First-principles data

1. L12 scandium trialuminide (space group #221), at a pressure of 8 GPa: LDA density of states within about 0.2 eV of the Fermi level 0.303 states/eV per atom, mean Fermi velocity 7.560 10⁵ m/s
2. α-nickel sulphide, (0001) in-plane biaxial strain of +2%: PBE density of states within about 0.2 eV of the Fermi level 0.661 states/eV per atom, mean Fermi velocity 3.598 10⁵ m/s
3. Co-Cu-In compound CoCuIn (space group #156), +1% biaxial (0001) strain at constant perpendicular cell length: PBE density of states within about 0.2 eV of the Fermi level 0.759 states/eV per atom
4. HfNbN2 (space group C2/m), on the lattice of HfZrN2: MS2 density of states within about 0.2 eV of the Fermi level 0.217 states/eV per atom
5. manganese tin hydride MnSnH<sub>3</sub> (space group #63): WC density of states within about 0.2 eV of the Fermi level 0.249 states/eV per atom
6. Co-Cu-Sn compound CoCu<sub>2</sub>Sn (space group #99): PBEsol density of states within about 0.2 eV of the Fermi level 0.609 states/eV per atom, mean Fermi velocity 3.913 10⁵ m/s, spin polarisation near the Fermi level -14.55 %, largest spin moment on one atom 0.747 μB
7. indium aluminum arsenide InAlAs<sub>2</sub> (space group #38): r2SCAN (remark: doubtful) density of states within about 0.2 eV of the Fermi level 0.501 states/eV per atom, mean Fermi velocity 6.178 10⁵ m/s
8. NbMoCo4 (space group F-43m): PBE density of states within about 0.2 eV of the Fermi level 1.794 states/eV per atom
9. LiYAgP2 (space group Pmmm): PBE density of states within about 0.2 eV of the Fermi level 0.377 states/eV per atom
10. Co<sub>2</sub>Ni<sub>2</sub>SiGe (space group #156): LDA density of states within about 0.2 eV of the Fermi level 0.749 states/eV per atom, largest spin moment on one atom 0.000 μB, spin polarisation near the Fermi level -8.66 %
11. Li-Al-Bi compound Li<sub>3</sub>Al<sub>2</sub>Bi<sub>2</sub> (space group #12), (010) in-plane biaxial strain of +1%: PBEsol density of states within about 0.2 eV of the Fermi level 0.231 states/eV per atom, energy relative to the unstrained cell 1.119 meV/atom, mean in-plane stress, positive in tension 0.842 GPa
12. Ti<sub>3</sub>Co<sub>3</sub>GeSi<sub>2</sub> (space group #189): AM05 density of states within about 0.2 eV of the Fermi level 0.749 states/eV per atom
13. CaZn2NSb (space group Pmmm), at 1.5 GPa: PBEsol density of states within about 0.2 eV of the Fermi level 0.277 states/eV per atom
14. sodium lanthanum manganese oxide NaLaMn<sub>2</sub>O<sub>6</sub> (space group #123), moments aligned ferromagnetically: PBE (remark: doubtful) density of states within about 0.2 eV of the Fermi level 0.119 states/eV per atom, spin polarisation near the Fermi level 99.90 %
15. Ni-Ag-Al compound Ni<sub>3</sub>Ag<sub>3</sub>Al<sub>2</sub> (space group #25), (001) in-plane biaxial strain of -2%: PBE density of states within about 0.2 eV of the Fermi level 0.523 states/eV per atom, energy relative to the unstrained cell 6.410 meV/atom, mean in-plane stress, positive in tension -3.683 GPa
16. titanium zirconium nitride TiZrN<sub>2</sub> (space group #187): revTPSS density of states within about 0.2 eV of the Fermi level 0.258 states/eV per atom, mean Fermi velocity 5.540 10⁵ m/s